Task: estimate the r²SCAN result for intermetallic PaZrTc2 (space group P21/m, no. 11).
Answer: cell volume per atom 19.0 Å3/atom

Task: estimate the isotropic Eliashberg theory in r²SCAN result for CO5Sc5 (space group C2/m, no. 12).
Answer: r2SCAN-based critical temperature within the isotropic Migdal–Eliashberg formalism 0.0 K

Q: What does r²SCAN+D4 give for Bi4Se3Te3 (space group R3m, no. 160)?
A: The formation energy per atom is -0.37 eV/atom.

Q: What does HSE give for intermetallic Sr2Sn (space group Pnma, no. 62)?
A: The computed energy band gap is 0.58 eV.

Q: What does Boltzmann equation in the hybrid HSE06, with Sr's mass set to 24.3 give for strontium zinc oxide (SrZn7O8) (space group P3m1, no. 156) (temperature: 300, mass of: Sr, mass: 24.3)?
A: The off-diagonal share of the phonon thermal conductivity at 300 K in an HSE06 BTE calculation with the mass of one atomic species changed is 4.00 %, the four-phonon scattering fraction for heat-carrying phonons at 300 K (BTE, HSE06, one element's mass changed) is 7.0 %, the MFP above which phonons carry half of the heat at 300 K (HSE06 Boltzmann transport, mass of one element altered) is 65.8 nm, the a-axis lattice thermal conductivity at 300 K (BTE, HSE06, atomic mass of one element modified) is 11.62 W/(m K), the HSE06 phonon thermal conductivity in the b direction at 300 K from Boltzmann transport theory with one element's mass artificially altered is 11.62 W/(m K) and the κ_ph parallel to c at 300 K from the Peierls–Boltzmann equation at the HSE06 level, with one element assigned a different mass is 10.86 W/(m K).

Q: What does r²SCAN give for the intermetallic Nb6RhPd (113) surface (space group P4/mmm, no. 123)?
A: The surface formation energy is 2.40 J m-2.

Q: What does r²SCAN give for Sm3Mg2In (space group P4/mmm)?
A: The formation energy per atom is -0.30 eV/atom.

Q: What does r²SCAN, with independent particles give for Y2CoRu3 (space group R-3m)?
A: The imaginary refractive index k of the film at 193 nm is 2.32 and the real part of the film's complex refractive index at 193 nm is 1.22.

Task: estimate the r²SCAN+U+rVV10 result for lutetium copper oxide (Lu3CuO6) (space group P-1, no. 2).
Answer: bulk modulus B_0 171 GPa

Task: estimate the r²SCAN result for UAl (space group Pmma).
Answer: cell volume per atom 18.4 Å3/atom

Q: What does r²SCAN give for the intermetallic TbNi2Ir3 (11-22) surface (space group P6/mmm, no. 191) (no spin)?
A: The work function Φ is 4.47 eV.

Q: What does r²SCAN give for CaAg2In (space group Fm-3m)?
A: The root mean square Fermi velocity is 9.21 10⁵ m/s, the intraband plasma frequency for a-axis polarisation is 6.42 eV, the ω_p,b is 6.42 eV and the c-axis plasma frequency is 6.42 eV.

Q: What does DD-RSH-CAM with spin-orbit coupling give for BiScO3 (space group C2/c)?
A: The computed energy band gap is 4.25 eV.

Q: What does Boltzmann equation in r²SCAN, with K's mass set to 133 give for KErTe2 (space group R-3m) (temperature: 300, mass of: K, mass: 133.0)?
A: The Tr(κ_ph)/3 at T = 300 K from the phonon Boltzmann equation at the r2SCAN level, with one atomic species assigned a different mass is 2.04 W/(m K), the lattice thermal conductivity along the most conductive direction at 300 K (BTE, r2SCAN, atomic mass of one element changed) is 2.34 W/(m K), the lattice thermal conductivity along the least conductive direction at 300 K (BTE, r2SCAN, one element's atomic mass modified) is 1.45 W/(m K), the κ_lat anisotropy ratio (max/min) at 300 K from the r2SCAN phonon BTE with mass substitution on a single element is 1.61, the isotopically pure average lattice thermal conductivity at 300 K (r2SCAN, BTE, one element's mass changed) is 2.06 W/(m K) and the mean fractional linewidth ⟨Γ/ω⟩ at T = 300 K from the phonon BTE (r2SCAN, one element assigned a different mass) is 1.60 %.

Q: What does Meep, on r²SCAN give for intermetallic LaCd9Al2 (space group I41/amd, no. 141)?
A: The WGP extinction ratio at 365 nm is 28.7 dB and the wire-grid polarizer transmittance at 365 nm is 77 %.

Q: What does r²SCAN give for the intermetallic Mn2Fe3 (311) surface (space group C2/c, no. 15)?
A: The surface formation energy is 1.81 J m-2.